First-principles data

A (11-20)-oriented surface of Ni-Cu compound NiCu5 (space group P-3m1) (5.0 Å film) was studied in DFT-HSE06, where its density of states within about 0.2 eV of the Fermi energy equals 0.249 states/eV per atom, its spin polarization near the Fermi level equals -2.86 % and its largest atomic spin magnetic moment equals 1.060 μ_B.